Computed values

RS-DDH run on Mg2ZnSe2Te [I-4m2], [100]–[001] shear strain: +3.38% (remark: doubtful: differences from other cells or methods may come from unequal k-meshes, smearings or other settings) finished: calculated E_gap = 2.74 eV